First-principles data

AuRhS2 (space group R3m), (10-14) surface / r2SCAN+rVV10 (remark: perhaps lowered by a distortion) / surface formation energy 0.8 J m-2
triclinic C1 Cu6 Ge5 O18 (space group P1, No. 1) / r2SCANh / magnetic moment 0.0 μ_B/atom
rhombohedral Li1 O6 Ta1 W1 (space group R3, No. 146), (01-15) facet / r²SCAN / surface formation energy 1.0 J m-2
CsSc7Ir6Pt2Al3Te2 (space group Pmmm) / r²SCAN / ρ 9.14 g/cm³ / decomposition energy (negative if stable) 38 meV atom⁻¹ / cohesive energy per atom 5.86 eV per atom / Fermi-level density of states 0.20 per eV per atom
monoclinic sodium orthotantalate (space group C2/m, No. 12) / r²SCAN / calculated electronic band gap 5.2 eV
orthorhombic In2 Rh1 (space group Fddd, No. 70) / r²SCAN / ΔE_f -0.4 eV per atom
Sc3Ni7B2 (space group R-3m), (10-11) surface, no spin / r²SCAN / surface formation energy 2.2 J m-2
SmPd2Al3 (space group P6/mmm) / r²SCAN / bulk elastic modulus 121 GPa